Calculated properties

Calculations on a C atom (in C7H9Mn; bonded to H, 2 C and Mn; one of 4 alike) of the adsorbed product of the step O-H* + Mn(EtCp)2 → O-Mn(EtCp)* + EtCpH on α-cristobalite SiO$_{2}$(101) surface with 4.9 single silanol groups per nm² (adsorbed at an areal density of 0.61/nm²) with r²SCAN+rVV10 (remark: the product may have lower forms) yield a carbon–hydrogen bond length of 1.08 Å, a d(C–C) of 1.42 Å, a carbon–manganese bond length of 2.33 Å and a height above the topmost non-hydrogen atom of the adsorbate-free surface of 2.3 Å.